Simulation summary

## one-OH-one-H-per-dimer Si(100)-(2×1) with all OH on the same side of the row, etch step (*Si)2(*SiH)Si(OH) + HBr(g) → (*Si)2SiBr(OH) + *SiH2 (HBr breaking the Si-Si dimer bond), cell area 1.18 nm²
HSE06-D3(BJ)//r2SCAN+rVV10 results
remark: not checked against measurements
pre-reaction adsorption energy, negative for a bound state: -0.51 eV
E(product) − E(separated reactants): -1.04 eV

## a-SiO2 (4.1 Si-CH3/nm²), etch step (*O)3Si(CH3) + HF(g) → (*O)3SiF + CH4(g) (HF replacing CH3), at the Si atom initially coordinated to three O at 1.61, 1.64 and 1.66 Å and one C at 1.84 Å, breaking the 1.84 Å bond, 1.45 nm² supercell
HSE06-D3(BJ)//r2SCAN+rVV10 results
remark: not checked against measurements; one patch of a glass that a learned potential made; one site of one small amorphous model
pre-reaction adsorption energy (negative = favorable): -0.41 eV